First-principles data

With HSE06 (partly with r2SCAN force constants) + T-matrix and Boltzmann transport, we obtain for a vacancy on C's site in 4H-SiC (4H polytype, hexagonal (h) C site, charge +2, no free-carrier scattering, 1e20 defects/cm³) (remark: the same calculation in r2SCAN missed its lab check on dopants that give free carriers; the defect's scattering is probably a little low; from a small supercell, whose images affect the defect strongly; a lower structure may have been missed; this charge state may not be the stable one) a κ<sub>lat</sub> perpendicular to c at 300 K of 199 W/(m K) and a phonon thermal conductivity parallel to the c-axis at T = 300 K of 173 W/(m K).